We ran hybrid DFT (HSE06) on oxygen vacancy in amorphous In–Ga–Zn–O (In:Ga:Zn = 3:1:2) (3-site average, 2 In + 1 Zn around O) (remark: a learned potential made the glass; not checked against measurements) and found that its minimum single-hop barrier for vacancy migration, q = +2 is 0.69 eV. When oxygen vacancy (V_O) in a-InGaZnO4 (4-site average, 3 In + 1 Zn around O) is calculated with hybrid DFT (HSE06) (remark: a learned potential made the glass; not checked against measurements), the minimum single-hop barrier for vacancy migration, q = +2 is 0.92 eV. When oxygen vacancy in amorphous In–Ga–Zn–O (In:Ga:Zn = 1:2:1) (6-site average, 2 Ga + 1 Zn around O) is calculated with hybrid DFT (HSE06) (remark: a learned potential made the glass; not checked against measurements), the minimum single-hop barrier for vacancy migration, q = +2 is 0.73 eV. When hydrogen interstitial (H_i) in a-In-Ga-Zn-O with In:Ga:Zn = 1:4:1 (site-averaged) is calculated with DD-PBE0 (remark: a learned potential made the glass; not checked against measurements; in r2SCAN it would probably ionise first at some sites), the minimum single-hop migration barrier of H among metal sites, q = -1 is 0.92 eV. We ran hybrid DFT (HSE06) on molecular H2 at an interstitial site in a-In-Zn-O (In:Zn atomic ratio 1:1) (averaged over sites lining the voids) (remark: a learned potential made the glass; not checked against measurements) and found that its minimum ΔE‡ for H2 → M–H + OH in one hop (charge state 0) is 0.42 eV and its minimum activation energy for a single H2 diffusion jump in the 0 charge state is 1.09 eV. When interstitial hydrogen in amorphous Ga2O3 (site-averaged) is calculated with DD-PBE0 (remark: a learned potential made the glass; not checked against measurements; in r2SCAN it would probably ionise first at some sites), the minimum single-hop migration barrier of H among metal sites, q = -1 is 0.91 eV. When oxygen vacancy in amorphous In–Ga–Zn–O (In:Ga:Zn = 2:1:2) (O site coordinated to 3 In, mean of 3 sites) is calculated with hybrid DFT (HSE06) (remark: a learned potential made the glass; not checked against measurements), the minimum single-hop barrier for vacancy migration, q = +2 is 0.46 eV. We ran HISS on a-In-Zn-O (In:Zn = 1:5) containing an H_i defect (site-averaged) (remark: a learned potential made the glass; not checked against measurements; in r2SCAN it would probably ionise first at some sites; a larger cell would probably lower r2SCAN's barrier at some sites) and found that its minimum single-hop migration barrier of H among metal sites, q = -1 is 1.08 eV. When an O vacancy holding two H in amorphous In-Ga-Zn oxide (In:Ga:Zn = 5:1:3) (mean over sites) is calculated with DD-PBE0 (remark: a learned potential made the glass; not checked against measurements), the minimum single-hop migration barrier of H among metal sites, q = 0 is 0.84 eV. When oxygen vacancy in amorphous In–Ga–Zn–O (In:Ga:Zn = 2:1:3) (site-averaged) is calculated with DFT (r2SCAN) (remark: a learned potential made the glass; not checked against measurements), the minimum single-hop barrier for vacancy migration, q = +2 is 0.51 eV. We ran DD-PBE0 on an O vacancy binding two H atoms in amorphous Ga-Zn-O (Ga:Zn = 5:1) (site-averaged) (remark: a learned potential made the glass; not checked against measurements) and found that its minimum single-hop migration barrier of H among metal sites, q = 0 is 0.91 eV, its minimum single-hop activation energy for 2 M–H → M–H + OH (q = 0) is 1.54 eV and its minimum single-hop activation energy for 2 M–H → H2 (q = 0) is 1.55 eV. We ran hybrid DFT (HSE06) on oxygen vacancy (V_O) in amorphous indium gallium oxide with In:Ga = 1:1 (5-site average, 3 In + 1 Ga around O) (remark: a learned potential made the glass; not checked against measurements) and found that its minimum single-hop barrier for vacancy migration, q = +2 is 0.65 eV. When the V_O+H complex in a-InGaO with In:Ga = 2:1 (mean over 3 sites with 2 In and 2 Ga nearby) is calculated with hybrid DFT (HSE06) (remark: a learned potential made the glass; not checked against measurements; in r2SCAN it would probably ionise first at some sites), the E_a,min of the single hop from H on metal to hydroxyl, q = +1 is 1.37 eV. We ran DFT (r2SCAN) on an interstitial H2 molecule in amorphous In-Ga-Zn oxide (In:Ga:Zn = 4:1:1) (mean over sites beside voids) (remark: a learned potential made the glass; not checked against measurements) and found that its minimum ΔE‡ for H2 → M–H + OH in one hop (charge state 0) is 0.51 eV and its minimum activation energy for a single H2 diffusion jump in the 0 charge state is 0.99 eV. We ran hybrid DFT (HSE06) on hydrogen interstitial (H_i) in a-In-Ga-Zn-O with In:Ga:Zn = 1:3:2 (mean over 3 sites with 2 Ga around the hydroxyl's O) (remark: a learned potential made the glass; not checked against measurements) and found that its lowest single-hop barrier for proton transfer to another O, charge +1 is 0.62 eV. We ran HISS on an intact H2 molecule in the interstitial space of amorphous In–Ga–Zn oxide (In/Ga/Zn = 3/1/1) (averaged over sites lining the voids) (remark: a learned potential made the glass; not checked against measurements) and found that its minimum ΔE‡ for H2 → M–H + OH in one hop (charge state 0) is 0.68 eV and its minimum activation energy for a single H2 diffusion jump in the 0 charge state is 1.06 eV. We ran hybrid DFT (HSE06) on oxygen vacancy in amorphous In–Ga–Zn–O (In:Ga:Zn = 1:1:4) (3-site average, 1 Ga + 3 Zn around O) (remark: a learned potential made the glass; not checked against measurements) and found that its minimum single-hop barrier for vacancy migration, q = +2 is 0.78 eV. When oxygen vacancy (V_O) in amorphous indium gallium oxide with In:Ga = 1:5 (site-averaged) is calculated with HISS (remark: a learned potential made the glass; not checked against measurements), the minimum single-hop barrier for vacancy migration, q = +2 is 0.75 eV.